PET-OMat-S (machine-learned potential) run on PtTe (space group #166), neutral vacant Te site, Te-rich case, periodic cell with 28 atoms finished: defect formation energy = 1.98 eV
DFT-LDA run on Zr4C3N (space group R-3m), neutral O interstitial, 32-atom cell, from the pure elements (remark: doubtful: it includes the strain energy of another functional's geometry) finished: defect formation energy = -0.26 eV